Simulation summary

compound; symmetry; case; theory; cleavage energy Ecl [J m-2]
SeTeW; No. 12; atomically thin sheet, thickness 1 layer; rVV10; 0.42
As3Se4; No. 166; atomically thin sheet, thickness 1 layer; vdW-DF3-opt1; 0.35
Ga5InSe3Te3; No. 8; atomically thin sheet, thickness 1 layer; r²SCAN+D3(BJ); 0.27
Mo2Nb2S10W; No. 8; atomically thin sheet, thickness 1 layer; r²SCAN+D3(BJ); 0.49